Calculated properties

A neutral missing As atom in ZnSnAsSb (R3m, rhombohedral) (28-atom cell) was studied in DFT-PBEsol, where its average outward relaxation of the first-neighbor shell around the defect equals 0.308 Å and its greatest distance moved by any host atom equals 0.645 Å. Within DFT-r2SCAN, a neutral missing Mg atom in tetragonal magnesium hydride (48-atom cell) is found to have an average outward relaxation of the first-neighbor shell around the defect of 0.054 Å and a greatest distance moved by any host atom of 0.109 Å. A neutral missing Ge atom in GST124 (GeSb2Te4) (R3m, rhombohedral) (28-atom cell) was studied in rev-vdW-DF2, where its average outward relaxation of the first-neighbor shell around the defect equals -0.030 Å and its greatest distance moved by any host atom equals 0.203 Å. A neutral Ni vacancy in Ir2NiSi6 (C2/m) (36-atom cell) was studied in DFT-PBEsol, where its average outward relaxation of the first-neighbor shell around the defect equals -0.047 Å and its greatest distance moved by any host atom equals 0.072 Å. Within DFT-PBEsol, a neutral Si-on-As antisite in ZnSiAsSb (R3m) (28-atom cell) is found to have an average outward relaxation of the first-neighbor shell around the defect of -0.056 Å and a greatest distance moved by any host atom of 0.069 Å. Within DFT-PBE, a neutral Al-on-Nb antisite in NbCo2Al (P4/mmm) (32-atom cell) is found to have an average outward relaxation of the first-neighbor shell around the defect of -0.030 Å and a greatest distance moved by any host atom of 0.041 Å. A neutral missing C atom in Si4Ge3C (P-43m, cubic) (32-atom cell) was studied in DFT-PBE, where its average outward relaxation of the first-neighbor shell around the defect equals -0.246 Å and its greatest distance moved by any host atom equals 1.766 Å. A neutral missing Se atom in cubic zinc(II) selenide (32-atom cell) was studied in DFT-PBE, where its average outward relaxation of the first-neighbor shell around the defect equals -0.114 Å and its greatest distance moved by any host atom equals 0.754 Å. A neutral missing La atom in lanthanum ruthenium silicide (LaRuSi) (P4/nmm, tetragonal) (24-atom cell) was studied in DFT-PBE, where its average outward relaxation of the first-neighbor shell around the defect equals -0.016 Å and its greatest distance moved by any host atom equals 0.052 Å. Within PBE+D3(BJ), a neutral S antisite on the W site in ordered W0.5Mo0.5S2 (P-3m1, trigonal) (48-atom cell) is found to have an average outward relaxation of the first-neighbor shell around the defect of 0.015 Å and a greatest distance moved by any host atom of 0.064 Å. A neutral Sc-on-In antisite in InScO3 (R32) (40-atom cell) was studied in DFT-PBEsol, where its average outward relaxation of the first-neighbor shell around the defect equals -0.053 Å and its greatest distance moved by any host atom equals 0.070 Å. A neutral missing Si atom in ordered Ge0.75Si0.25 (P-4m2, tetragonal) (32-atom cell) was studied in DFT-PBEsol, where its average outward relaxation of the first-neighbor shell around the defect equals -0.348 Å and its greatest distance moved by any host atom equals 0.373 Å. Within DFT-PBEsol, a neutral Ge vacancy (next to 6 Co and 3 Ti) in Ti3Co3Ge2Si (P3) (27-atom cell) is found to have an average outward relaxation of the first-neighbor shell around the defect of -0.216 Å and a greatest distance moved by any host atom of 0.520 Å. A neutral missing In atom (4-fold site) in In2AlNSb2 (P3m1, trigonal) (24-atom cell) was studied in DFT-PBEsol, where its average outward relaxation of the first-neighbor shell around the defect equals -0.493 Å and its greatest distance moved by any host atom equals 0.562 Å. A neutral Se antisite on the S site in ordered HfS0.5Se1.5 (P3m1, trigonal) (under -2% of biaxial strain in the (0001) plane, 24-atom cell) was studied in PBE+D3(BJ), where its average outward relaxation of the first-neighbor shell around the defect equals 0.027 Å and its greatest distance moved by any host atom equals 0.034 Å. A neutral Li antisite on the P site in LiNiP2O7 (C2, monoclinic) (33-atom cell) was studied in DFT-r2SCAN, where its average outward relaxation of the first-neighbor shell around the defect equals 0.350 Å and its greatest distance moved by any host atom equals 0.833 Å. A neutral missing Al atom (site 4 of 4) in ordered Ga0.5Al0.5P0.375As0.625 (Pm, monoclinic) (32-atom cell) was studied in DFT-PBEsol, where its average outward relaxation of the first-neighbor shell around the defect equals -0.114 Å and its greatest distance moved by any host atom equals 0.274 Å. A neutral Mo antisite on the Cr site in tungsten molybdenum chromium nitride (WMo2CrN4) (P-3m1, trigonal) (32-atom cell) was studied in DFT-PBE, where its average outward relaxation of the first-neighbor shell around the defect equals 0.050 Å and its greatest distance moved by any host atom equals 0.054 Å. Within DFT-PBE, a neutral Se antisite on the Ge site in rhombohedral germanium monoselenide (32-atom cell) is found to have an average outward relaxation of the first-neighbor shell around the defect of 0.238 Å and a greatest distance moved by any host atom of 0.239 Å. A neutral missing B atom in calcite-type ferric borate (40-atom cell) was studied in DFT-PBEsol, where its average outward relaxation of the first-neighbor shell around the defect equals 0.250 Å and its greatest distance moved by any host atom equals 0.290 Å. Within DFT-PBEsol, a neutral As antisite on the Mo site in ordered W0.5Mo0.5P1.5As0.5 (Cm, monoclinic) (36-atom cell) is found to have an average outward relaxation of the first-neighbor shell around the defect of 0.079 Å and a greatest distance moved by any host atom of 0.242 Å. Within DFT-PBEsol, a neutral missing S atom in ordered PbTe0.5S0.5 (P4/mmm, tetragonal) (32-atom cell) is found to have an average outward relaxation of the first-neighbor shell around the defect of 0.185 Å and a greatest distance moved by any host atom of 0.195 Å. A neutral missing Ti atom (next to 12 Re and 4 Ti) in alpha-Mn-type Re24Ti5 (29-atom cell) was studied in DFT-PBEsol, where its average outward relaxation of the first-neighbor shell around the defect equals -0.025 Å and its greatest distance moved by any host atom equals 0.111 Å. Within DFT-r2SCAN, a neutral Sb-on-P antisite in AlInGaPSb2 (P21) (24-atom cell) is found to have an average outward relaxation of the first-neighbor shell around the defect of 0.186 Å and a greatest distance moved by any host atom of 0.208 Å. A neutral Cr-on-In antisite in H2InCrO4 (Pm) (32-atom cell) was studied in DFT-PBE, where its average outward relaxation of the first-neighbor shell around the defect equals -0.125 Å and its greatest distance moved by any host atom equals 0.157 Å. Within DFT-PBEsol, a neutral Sc vacancy in ScInAl2N4 (I-4) (32-atom cell) is found to have an average outward relaxation of the first-neighbor shell around the defect of 0.388 Å and a greatest distance moved by any host atom of 0.391 Å. Within DFT (LDA), a neutral missing Li atom in intermetallic Li2Y (Fd-3m, cubic) (24-atom cell) is found to have an average outward relaxation of the first-neighbor shell around the defect of -0.092 Å and a greatest distance moved by any host atom of 0.096 Å. A neutral missing Se atom (site 2 of 3) in ordered ZnS0.2Se0.6Te0.2 (Imm2, orthorhombic) (30-atom cell) was studied in DFT-r2SCAN, where its average outward relaxation of the first-neighbor shell around the defect equals -0.139 Å and its greatest distance moved by any host atom equals 0.757 Å. A neutral missing Hf atom in strontium hafnium ruthenium silicide (SrHfRu2Si2) (P4mm, tetragonal) (24-atom cell) was studied in DFT-PBE, where its average outward relaxation of the first-neighbor shell around the defect equals -0.014 Å and its greatest distance moved by any host atom equals 0.121 Å. A neutral C antisite on the Si site in ordered Sn0.2Si0.8C (I-4, tetragonal) (40-atom cell) was studied in DFT-r2SCAN, where its average outward relaxation of the first-neighbor shell around the defect equals -0.207 Å and its greatest distance moved by any host atom equals 0.214 Å. A neutral Al antisite on the Ga site in ordered Ga0.5Al0.5P (P-4m2, tetragonal) (32-atom cell) was studied in DFT-PBE, where its average outward relaxation of the first-neighbor shell around the defect equals -0.006 Å and its greatest distance moved by any host atom equals 0.006 Å. Within DFT-PBE, a neutral Pd-on-As antisite (next to 6 Mn and 3 Pd) in MnPdAs (P31m) (27-atom cell) is found to have an average outward relaxation of the first-neighbor shell around the defect of -0.015 Å and a greatest distance moved by any host atom of 0.866 Å.